At the PBE level, the neutral O interstitial (O(i)) in potassium rubidium sulfide (K5RbS6) in Amm2 (36 atoms/cell) shows a largest shift of a host atom of 0.345 Å.
At the LDA level, neutral interstitial lithium in orthorhombic Ba<sub>2</sub>OI<sub>2</sub> in Ibam (30-atom simulation cell) shows a largest shift of a host atom of 0.234 Å.
According to r2SCAN, neutral interstitial oxygen in rhombohedral Ta<sub>2</sub>BP in R-3m (28-atom simulation cell) has a largest shift of a host atom of 0.185 Å.
According to PBE+D3(BJ), neutral interstitial hydrogen in ε-GaSe (32-atom simulation cell) has a largest shift of a host atom of 0.341 Å.
According to PBE, neutral interstitial hydrogen in orthorhombic Sn<sub>3</sub>SiO<sub>8</sub> in Cmmm (24-atom simulation cell) has a largest shift of a host atom of 0.305 Å.
At the PBEsol level, a neutral gallium self-interstitial in tetragonal Ga<sub>2</sub>S<sub>2</sub>Te in I4<sub>1</sub>md (30-atom simulation cell) shows a largest shift of a host atom of 0.706 Å.
According to LDA, a neutral tantalum self-interstitial in monoclinic NbTaO<sub>5</sub> in Pm (28-atom simulation cell) has a largest shift of a host atom of 0.878 Å.
According to PBE, a neutral H interstitial in MgZnAl4O8 in F-43m (28-atom cell) has a largest shift of a host atom of 0.050 Å.
According to PBEsol, a neutral carbon self-interstitial in hexagonal Sr<sub>2</sub>Na<sub>2</sub>CS in P-6 (36-atom simulation cell) has a largest shift of a host atom of 0.343 Å.
According to LDA, neutral interstitial copper in wurtzite BP in P6<sub>3</sub>mc (36-atom simulation cell) has a largest shift of a host atom of 0.078 Å.
At the PBE level, neutral interstitial oxygen in B1 GaN (32-atom simulation cell) shows a largest shift of a host atom of 0.695 Å.
At the PBE level, a neutral oxygen self-interstitial in orthorhombic SiO<sub>2</sub> in Pna2<sub>1</sub> (24-atom simulation cell) shows a largest shift of a host atom of 1.183 Å.
According to PBE, a neutral O interstitial in Zr3O in P6322 (24-atom cell) has a largest shift of a host atom of 0.027 Å.
At the PBE level, a neutral nitrogen self-interstitial in monoclinic Ge<sub>2</sub>SiN<sub>4</sub> in Cc (28-atom simulation cell) shows a largest shift of a host atom of 0.903 Å.
At the PBE+D3(BJ) level, neutral interstitial oxygen in orthorhombic SiSe<sub>2</sub> (36-atom simulation cell) shows a largest shift of a host atom of 0.753 Å.
According to PBE, neutral interstitial copper in tetragonal ZrHfGe<sub>2</sub>O<sub>8</sub> in I-4 (24-atom simulation cell) has a largest shift of a host atom of 0.302 Å.